Computed values

Formula; Space group; Case; Theory; Remark; Result
HfNiP; Pnma; r2SCAN structure, axes b < a < c; r2SCAN with spin–orbit coupling + Boltzmann transport with a constant mean free path; "the same calculation in r2SCAN missed its lab check; a component's sign depends on the scattering that is assumed"; "ordinary Hall coefficient for B ∥ a and ωcτ ≪ 1 at 295 K (RH < 0 for electrons) 2.06 ×10⁻¹⁰ m³/C; ordinary low-field Hall coefficient RH for B ∥ b at 295 K (negative for electrons) 0.482 ×10⁻¹⁰ m³/C; low-field ordinary Hall coefficient RH at 295 K for B ∥ c 2.95 ×10⁻¹⁰ m³/C; direction-averaged initial slope dρ_H/dB of the ordinary Hall resistivity at 295 K (negative if electron-like) 1.83 ×10⁻¹⁰ m³/C"
LuCu2; Imma, orthorhombic; r2SCAN-relaxed structure, a < b < c; HSE06 + Boltzmann transport with a constant relaxation time; the same calculation in r2SCAN missed its lab check on Hall coefficients for a constant mean free path; "ordinary Hall coefficient for B ∥ a and ωcτ ≪ 1 at 295 K (RH < 0 for electrons) -0.414 ×10⁻¹⁰ m³/C; ordinary low-field Hall coefficient RH for B ∥ b at 295 K (negative for electrons) 0.239 ×10⁻¹⁰ m³/C; low-field ordinary Hall coefficient RH at 295 K for B ∥ c 1.62 ×10⁻¹⁰ m³/C; direction-averaged initial slope dρ_H/dB of the ordinary Hall resistivity at 295 K (negative if electron-like) 0.483 ×10⁻¹⁰ m³/C"
Ni2VGa; Fm-3m, cubic; r2SCAN-relaxed structure; r2SCAN with spin–orbit coupling + Boltzmann transport with a constant relaxation time; "the same calculation in r2SCAN missed its lab check on Hall coefficients for a constant mean free path; the lattice has imaginary phonons at 295 K in one or more functionals"; low-field ordinary Hall constant at 295 K (positive if hole-like) 1.36 ×10⁻¹⁰ m³/C
testibiopalladite (PdSbTe); -; r2SCAN-relaxed structure; HSE06 + Boltzmann transport with a constant relaxation time; "the same calculation in r2SCAN missed its lab check on Hall coefficients for a constant mean free path; the mean Hall coefficient's sign depends on the scattering that is assumed"; low-field ordinary Hall constant at 295 K (positive if hole-like) -2.11 ×10⁻¹⁰ m³/C
tetrapalladium sulfide; P-42_1c, tetragonal; r2SCAN-relaxed structure; r2SCAN + Boltzmann transport with a constant mean free path; "this method missed its lab check; the mean Hall coefficient's sign depends on the scattering that is assumed; the bands' parts of the mean Hall coefficient nearly cancel, so unequal scattering could change even its sign"; "ordinary Hall coefficient for B ∥ a and ωcτ ≪ 1 at 295 K (RH < 0 for electrons) 2.83 ×10⁻¹⁰ m³/C; low-field ordinary Hall coefficient RH at 295 K for B ∥ c -0.241 ×10⁻¹⁰ m³/C; direction-averaged initial slope dρ_H/dB of the ordinary Hall resistivity at 295 K (negative if electron-like) 1.81 ×10⁻¹⁰ m³/C"
LuAuIn; P-62m, hexagonal; r2SCAN-relaxed structure; HSE06 + Boltzmann transport with a constant relaxation time; "the same calculation in r2SCAN missed its lab check on Hall coefficients for a constant mean free path; so anisotropic that a polycrystal's value can lie far from the mean"; "ordinary Hall coefficient for B ∥ a and ωcτ ≪ 1 at 295 K (RH < 0 for electrons) 2.71 ×10⁻¹⁰ m³/C; low-field ordinary Hall coefficient RH at 295 K for B ∥ c 78.7 ×10⁻¹⁰ m³/C; direction-averaged initial slope dρ_H/dB of the ordinary Hall resistivity at 295 K (negative if electron-like) 28.1 ×10⁻¹⁰ m³/C"
MoAl5; P6_322, hexagonal; r2SCAN-relaxed structure; LAK + Boltzmann transport with a constant relaxation time; "the same calculation in r2SCAN missed its lab check on Hall coefficients for a constant mean free path; a component's sign depends on the scattering that is assumed"; "ordinary Hall coefficient for B ∥ a and ωcτ ≪ 1 at 295 K (RH < 0 for electrons) -4.18 ×10⁻¹⁰ m³/C; low-field ordinary Hall coefficient RH at 295 K for B ∥ c -1.77 ×10⁻¹⁰ m³/C; direction-averaged initial slope dρ_H/dB of the ordinary Hall resistivity at 295 K (negative if electron-like) -3.38 ×10⁻¹⁰ m³/C"
aluminum diboride; P6/mmm, hexagonal; -; r2SCAN + Boltzmann transport with electron-phonon scattering; this method missed its lab check on Hall coefficients for a constant mean free path; "ordinary Hall coefficient for B ∥ a and ωcτ ≪ 1 at 295 K (RH < 0 for electrons) -1.63 ×10⁻¹⁰ m³/C; low-field ordinary Hall coefficient RH at 295 K for B ∥ c 0.329 ×10⁻¹⁰ m³/C; direction-averaged initial slope dρ_H/dB of the ordinary Hall resistivity at 295 K (negative if electron-like) -0.974 ×10⁻¹⁰ m³/C; phonon-limited Hall mobility at 295 K from direction-averaged transport coefficients 25 cm²/Vs"
S-phase Al2CuMg; -; relaxed using the r2SCAN functional, a the shortest axis and b the longest; LAK + Boltzmann transport with a constant relaxation time; the same calculation in r2SCAN missed its lab check on Hall coefficients for a constant mean free path; "ordinary Hall coefficient for B ∥ a and ωcτ ≪ 1 at 295 K (RH < 0 for electrons) 1.28 ×10⁻¹⁰ m³/C; ordinary low-field Hall coefficient RH for B ∥ b at 295 K (negative for electrons) 1.95 ×10⁻¹⁰ m³/C; low-field ordinary Hall coefficient RH at 295 K for B ∥ c 2.38 ×10⁻¹⁰ m³/C; direction-averaged initial slope dρ_H/dB of the ordinary Hall resistivity at 295 K (negative if electron-like) 1.87 ×10⁻¹⁰ m³/C"
CaCu2P2; I4/mmm, tetragonal; r2SCAN-relaxed structure; r2SCAN + Boltzmann transport with a constant relaxation time; "this method missed its lab check on Hall coefficients for a constant mean free path; the mean Hall coefficient's sign depends on the scattering that is assumed"; "ordinary Hall coefficient for B ∥ a and ωcτ ≪ 1 at 295 K (RH < 0 for electrons) 11.3 ×10⁻¹⁰ m³/C; low-field ordinary Hall coefficient RH at 295 K for B ∥ c -4.79 ×10⁻¹⁰ m³/C; direction-averaged initial slope dρ_H/dB of the ordinary Hall resistivity at 295 K (negative if electron-like) 5.97 ×10⁻¹⁰ m³/C"
LiCu2Si; Fm-3m; r2SCAN structure; LAK + Boltzmann transport with a constant relaxation time; the same calculation in r2SCAN missed its lab check on Hall coefficients for a constant mean free path; low-field ordinary Hall constant at 295 K (positive if hole-like) 1.37 ×10⁻¹⁰ m³/C
YGaI; P-3m1, trigonal; r2SCAN-relaxed structure; PBEsol + Boltzmann transport with a constant relaxation time; "the same calculation in r2SCAN missed its lab check on Hall coefficients for a constant mean free path; without dispersion, so weakly bound layers or chains may lie too far apart; so anisotropic that a polycrystal's value can lie far from the mean"; "ordinary Hall coefficient for B ∥ a and ωcτ ≪ 1 at 295 K (RH < 0 for electrons) 24.7 ×10⁻¹⁰ m³/C; low-field ordinary Hall coefficient RH at 295 K for B ∥ c -37.7 ×10⁻¹⁰ m³/C; direction-averaged initial slope dρ_H/dB of the ordinary Hall resistivity at 295 K (negative if electron-like) 3.94 ×10⁻¹⁰ m³/C"
Hf2Al3; Fdd2, orthorhombic; r²SCAN geometry, c < a < b setting; r2SCAN + Boltzmann transport with a constant mean free path; this method missed its lab check; "ordinary Hall coefficient for B ∥ a and ωcτ ≪ 1 at 295 K (RH < 0 for electrons) 4.47 ×10⁻¹⁰ m³/C; ordinary low-field Hall coefficient RH for B ∥ b at 295 K (negative for electrons) 2.96 ×10⁻¹⁰ m³/C; low-field ordinary Hall coefficient RH at 295 K for B ∥ c 5.83 ×10⁻¹⁰ m³/C; direction-averaged initial slope dρ_H/dB of the ordinary Hall resistivity at 295 K (negative if electron-like) 4.42 ×10⁻¹⁰ m³/C"
KAu4Sn2; I-4c2, tetragonal; r2SCAN-relaxed structure; r2SCAN with spin–orbit coupling + Boltzmann transport with a constant relaxation time; the same calculation in r2SCAN missed its lab check on Hall coefficients for a constant mean free path; "ordinary Hall coefficient for B ∥ a and ωcτ ≪ 1 at 295 K (RH < 0 for electrons) -3.19 ×10⁻¹⁰ m³/C; low-field ordinary Hall coefficient RH at 295 K for B ∥ c 11.1 ×10⁻¹⁰ m³/C; direction-averaged initial slope dρ_H/dB of the ordinary Hall resistivity at 295 K (negative if electron-like) 1.56 ×10⁻¹⁰ m³/C"
SrNi2Sb2; I4/mmm, tetragonal; r2SCAN-relaxed structure; HSE06 + Boltzmann transport with a constant relaxation time; the same calculation in r2SCAN missed its lab check on Hall coefficients for a constant mean free path; "ordinary Hall coefficient for B ∥ a and ωcτ ≪ 1 at 295 K (RH < 0 for electrons) 2.26 ×10⁻¹⁰ m³/C; low-field ordinary Hall coefficient RH at 295 K for B ∥ c -0.585 ×10⁻¹⁰ m³/C; direction-averaged initial slope dρ_H/dB of the ordinary Hall resistivity at 295 K (negative if electron-like) 1.31 ×10⁻¹⁰ m³/C"
ZrRu3C; Pm-3m, cubic; r2SCAN-relaxed structure; r2SCAN with spin–orbit coupling + Boltzmann transport with a constant relaxation time; "the same calculation in r2SCAN missed its lab check on Hall coefficients for a constant mean free path; the mean Hall coefficient's sign depends on the scattering that is assumed"; low-field ordinary Hall constant at 295 K (positive if hole-like) 1.99 ×10⁻¹⁰ m³/C
NbVP; Pnma, orthorhombic; DFT-r2SCAN optimised structure, b0 < a0 < c0; r2SCAN with spin–orbit coupling + Boltzmann transport with a constant relaxation time; the same calculation in r2SCAN missed its lab check on Hall coefficients for a constant mean free path; "ordinary Hall coefficient for B ∥ a and ωcτ ≪ 1 at 295 K (RH < 0 for electrons) -3.02 ×10⁻¹⁰ m³/C; ordinary low-field Hall coefficient RH for B ∥ b at 295 K (negative for electrons) -2.70 ×10⁻¹⁰ m³/C; low-field ordinary Hall coefficient RH at 295 K for B ∥ c -2.11 ×10⁻¹⁰ m³/C; direction-averaged initial slope dρ_H/dB of the ordinary Hall resistivity at 295 K (negative if electron-like) -2.61 ×10⁻¹⁰ m³/C"
Li2AgSn; Fm-3m, cubic; r2SCAN-relaxed structure; HSE06 + Boltzmann transport with a constant relaxation time; "the same calculation in r2SCAN missed its lab check on Hall coefficients for a constant mean free path; the lattice has imaginary phonons at 295 K in one or more functionals"; low-field ordinary Hall constant at 295 K (positive if hole-like) 0.702 ×10⁻¹⁰ m³/C
ZrCoP; Pnma, orthorhombic; DFT-r2SCAN optimised structure, b0 < a0 < c0; r2SCAN with spin–orbit coupling + Boltzmann transport with a constant relaxation time; the same calculation in r2SCAN missed its lab check on Hall coefficients for a constant mean free path; "ordinary Hall coefficient for B ∥ a and ωcτ ≪ 1 at 295 K (RH < 0 for electrons) -166 ×10⁻¹⁰ m³/C; ordinary low-field Hall coefficient RH for B ∥ b at 295 K (negative for electrons) 14.3 ×10⁻¹⁰ m³/C; low-field ordinary Hall coefficient RH at 295 K for B ∥ c 111 ×10⁻¹⁰ m³/C; direction-averaged initial slope dρ_H/dB of the ordinary Hall resistivity at 295 K (negative if electron-like) -13.7 ×10⁻¹⁰ m³/C"
K2SrIn7; Cmcm, orthorhombic; r2SCAN-relaxed structure, a < b < c; HSE06 + Boltzmann transport with a constant relaxation time; the same calculation in r2SCAN missed its lab check on Hall coefficients for a constant mean free path; "ordinary Hall coefficient for B ∥ a and ωcτ ≪ 1 at 295 K (RH < 0 for electrons) -5.18 ×10⁻¹⁰ m³/C; ordinary low-field Hall coefficient RH for B ∥ b at 295 K (negative for electrons) 13.1 ×10⁻¹⁰ m³/C; low-field ordinary Hall coefficient RH at 295 K for B ∥ c 16.0 ×10⁻¹⁰ m³/C; direction-averaged initial slope dρ_H/dB of the ordinary Hall resistivity at 295 K (negative if electron-like) 7.96 ×10⁻¹⁰ m³/C"
TiRe; Pm-3m; -; r2SCAN + Boltzmann transport with electron-phonon scattering; this method missed its lab check on Hall coefficients for a constant mean free path; "low-field ordinary Hall constant at 295 K (positive if hole-like) 1.63 ×10⁻¹⁰ m³/C; 295 K carrier Hall mobility (phonon scattering only) 25 cm²/Vs"
copper disulfide; Pnnm, orthorhombic; r²SCAN geometry, c < a < b setting; HSE06 + Boltzmann transport with a constant relaxation time; the same calculation in r2SCAN missed its lab check on Hall coefficients for a constant mean free path; "ordinary Hall coefficient for B ∥ a and ωcτ ≪ 1 at 295 K (RH < 0 for electrons) 1.76 ×10⁻¹⁰ m³/C; ordinary low-field Hall coefficient RH for B ∥ b at 295 K (negative for electrons) 1.88 ×10⁻¹⁰ m³/C; low-field ordinary Hall coefficient RH at 295 K for B ∥ c 2.95 ×10⁻¹⁰ m³/C; direction-averaged initial slope dρ_H/dB of the ordinary Hall resistivity at 295 K (negative if electron-like) 2.20 ×10⁻¹⁰ m³/C"
Bi2Ta3S6; P6_3/mcm, hexagonal; r2SCAN-relaxed structure; r2SCAN with spin–orbit coupling + Boltzmann transport with a constant mean free path; the same calculation in r2SCAN missed its lab check; "ordinary Hall coefficient for B ∥ a and ωcτ ≪ 1 at 295 K (RH < 0 for electrons) 11.4 ×10⁻¹⁰ m³/C; low-field ordinary Hall coefficient RH at 295 K for B ∥ c 17.3 ×10⁻¹⁰ m³/C; direction-averaged initial slope dρ_H/dB of the ordinary Hall resistivity at 295 K (negative if electron-like) 13.3 ×10⁻¹⁰ m³/C"
ZrPtSi; Pnma; r2SCAN structure, axes b < a < c; PBEsol + Boltzmann transport with a constant mean free path; "the same calculation in r2SCAN missed its lab check; the mean Hall coefficient's sign depends on the scattering that is assumed"; "ordinary Hall coefficient for B ∥ a and ωcτ ≪ 1 at 295 K (RH < 0 for electrons) -117 ×10⁻¹⁰ m³/C; ordinary low-field Hall coefficient RH for B ∥ b at 295 K (negative for electrons) 64.8 ×10⁻¹⁰ m³/C; low-field ordinary Hall coefficient RH at 295 K for B ∥ c 72.5 ×10⁻¹⁰ m³/C; direction-averaged initial slope dρ_H/dB of the ordinary Hall resistivity at 295 K (negative if electron-like) 6.88 ×10⁻¹⁰ m³/C"
Heusler ScPd2In; -; r2SCAN-relaxed structure; r2SCAN + Boltzmann transport with a constant mean free path; "this method missed its lab check; the lattice has imaginary phonons at 295 K in one or more functionals"; low-field ordinary Hall constant at 295 K (positive if hole-like) 0.995 ×10⁻¹⁰ m³/C
Nb3Ni2Si; Fd-3m, cubic; r2SCAN-relaxed structure; LAK + Boltzmann transport with a constant relaxation time; "the same calculation in r2SCAN missed its lab check on Hall coefficients for a constant mean free path; may not be converged"; low-field ordinary Hall constant at 295 K (positive if hole-like) -0.826 ×10⁻¹⁰ m³/C
Ti3Pd5; P4/mmm; r2SCAN structure; HSE06 + Boltzmann transport with a constant relaxation time; "the same calculation in r2SCAN missed its lab check on Hall coefficients for a constant mean free path; the lattice has imaginary phonons at 295 K in one or more functionals; the mean Hall coefficient's sign depends on the scattering that is assumed; so anisotropic that a polycrystal's value can lie far from the mean"; "ordinary Hall coefficient for B ∥ a and ωcτ ≪ 1 at 295 K (RH < 0 for electrons) -3.81 ×10⁻¹⁰ m³/C; low-field ordinary Hall coefficient RH at 295 K for B ∥ c 0.532 ×10⁻¹⁰ m³/C; direction-averaged initial slope dρ_H/dB of the ordinary Hall resistivity at 295 K (negative if electron-like) -2.36 ×10⁻¹⁰ m³/C"
LiPtIn2; Fm-3m, cubic; r2SCAN-relaxed structure; LAK + Boltzmann transport with a constant relaxation time; the same calculation in r2SCAN missed its lab check on Hall coefficients for a constant mean free path; low-field ordinary Hall constant at 295 K (positive if hole-like) 2.11 ×10⁻¹⁰ m³/C
Rh3Ga5; P-1, triclinic; r2SCAN-relaxed structure, a < b < c; r2SCAN with spin–orbit coupling + Boltzmann transport with a constant mean free path; "the same calculation in r2SCAN missed its lab check; a component's sign depends on the scattering that is assumed"; direction-averaged initial slope dρ_H/dB of the ordinary Hall resistivity at 295 K (negative if electron-like) 1.13 ×10⁻¹⁰ m³/C
CsCl-type PdBe; -; r2SCAN-relaxed structure; r2SCAN + Boltzmann transport with a constant mean free path; "this method missed its lab check; the lattice has imaginary phonons at 295 K in one or more functionals; the mean Hall coefficient's sign depends on the scattering that is assumed"; low-field ordinary Hall constant at 295 K (positive if hole-like) -0.744 ×10⁻¹⁰ m³/C
YRhGa; Pnma, orthorhombic; DFT-r2SCAN optimised structure, b0 < a0 < c0; r2SCAN + Boltzmann transport with a constant mean free path; "this method missed its lab check; the bands' parts of the mean Hall coefficient nearly cancel, so unequal scattering could change even its sign; so anisotropic that a polycrystal's value can lie far from the mean"; "ordinary Hall coefficient for B ∥ a and ωcτ ≪ 1 at 295 K (RH < 0 for electrons) 4.86 ×10⁻¹⁰ m³/C; ordinary low-field Hall coefficient RH for B ∥ b at 295 K (negative for electrons) -10.8 ×10⁻¹⁰ m³/C; low-field ordinary Hall coefficient RH at 295 K for B ∥ c 3.60 ×10⁻¹⁰ m³/C; direction-averaged initial slope dρ_H/dB of the ordinary Hall resistivity at 295 K (negative if electron-like) -0.771 ×10⁻¹⁰ m³/C"
Pt2Sn3; P63/mmc; r2SCAN structure; r2SCAN + Boltzmann transport with a constant relaxation time; "this method missed its lab check on Hall coefficients for a constant mean free path; so anisotropic that a polycrystal's value can lie far from the mean"; "ordinary Hall coefficient for B ∥ a and ωcτ ≪ 1 at 295 K (RH < 0 for electrons) 2.27 ×10⁻¹⁰ m³/C; low-field ordinary Hall coefficient RH at 295 K for B ∥ c 1.56 ×10⁻¹⁰ m³/C; direction-averaged initial slope dρ_H/dB of the ordinary Hall resistivity at 295 K (negative if electron-like) 2.03 ×10⁻¹⁰ m³/C"